DFT results

compound; space group; case; method; remark; result
Ir(111)-(2×2)-O (θ = 1/4, fcc sites); -; C atom (bonded to O and 2 C) of intact adsorbed hexafluoroacetylacetone (enol), areal coverage of 0.98 per square nanometer; RPBE ΔSCF on r2SCAN+rVV10 geometries; "its lab check passed, but had no case like this; a bond of the surface opens"; core-level C 1s binding energy (from the Fermi level, calibrated to one measured line) 285.31 eV
GaPd5P; No. 123; cell and coordinates from the r²SCAN meta-GGA; HSE06 + Boltzmann transport with a constant mean free path; "not checked against measurements; the lattice has imaginary phonons at 295 K in one or more functionals"; "transverse orbital magnetoresistance Δρ/ρ (averaged over three axes, with field times mean free path at 100 T nm) 0.77 %; transverse orbital magnetoresistance Δρ/ρ (averaged over three axes, with field times mean free path at 1000 T nm) 34 %; longitudinal orbital magnetoresistance Δρ/ρ (averaged over three axes, with field times mean free path at 100 T nm) 0.21 %; longitudinal orbital magnetoresistance Δρ/ρ (averaged over three axes, with field times mean free path at 1000 T nm) 7.6 %"
zeta′-SnAu5; -; cell and coordinates from the r²SCAN meta-GGA; PBEsol; -; "product ρλ of resistivity and mean free path (constant mean free path, along a) 11.2 ×10⁻¹⁶ Ω m²; product ρλ of resistivity and mean free path (constant mean free path, along c) 15.8 ×10⁻¹⁶ Ω m²; product ρλ of resistivity and mean free path (constant mean free path, from the conductivity's mean over directions) 12.4 ×10⁻¹⁶ Ω m²"
wurtzite InN; No. 186; Y substituting for In, chemical potentials referenced to the elemental phases; HSE06; "an unsure finite-size correction; a hybrid suits this metal reservoir poorly; not checked against measurements"; "formation energy with Fermi level in mid gap -3.26 eV; most stable charge with Fermi level in mid gap 0.00 e; formation energy with Fermi level at valence band top (charge 0) -3.26 eV"
O vacancy near the a-HfO2/monolayer-WSe2 interface; -; 2.0 Å into the amorphous HfO2 from interface 1, total charge +2, reaction: H in the O vacancy + H on a nearby anion → the vacancy + H2; r2SCAN+rVV10; "one path at one site in one model; the reactants have a lower arrangement; not checked against measurements"; "forward barrier 0.92 eV; reaction energy (final less initial state) 0.68 eV"
dissociation of Mo(O)H into MoO and H in the gas phase; -; -; ωB97M-V//ωB97X-D3(BJ); not checked against measurements; bond dissociation energy at 0 K 3.00 eV
atomic O adsorbed on dried amorphous SiO2, with strained, exposed Si and 1.4 free OH per nm²; -; surface concentration 0.69E14 cm-2; r2SCAN+rVV10; "this method missed its lab check; one small patch, and a learned potential made the glass; the surface is metastable, as it has a lower form; a bond of the surface opens"; "adsorption energy (negative if bound) -2.49 eV; adsorption energy (against half a free O2 molecule) 0.34 eV"
Br-loss channel forming SiCl⁻ in DEA to gaseous SiClBr; -; -; CCSD(T)//ωB97X-D3(BJ); not checked against measurements; thermochemical threshold energy at 0 K 2.46 eV